Q: What does DFT-PBEsol give for potassium peroxide (KO) (Cmce) (+1.5% uniaxial strain along [100])?
A: The mean electron effective mass is 0.98 m_e.